Simulation summary

[r²SCAN+rVV10] hydroxylated α-cristobalite SiO2(101) (single silanols, 4.9 OH/nm²), reaction O-ZrI3* + H2O → O-ZrI2(OH)* + HI (co-reactant's ligand exchange; following O-H* + ZrI4 → O-ZrI3* + HI; the grafted Zr is bonded to one O and one OH of the surface), cell area 1.63 nm² (remark: includes a rearrangement of the surface): zero-point energy correction to the adsorption energy before reaction = 0.09 eV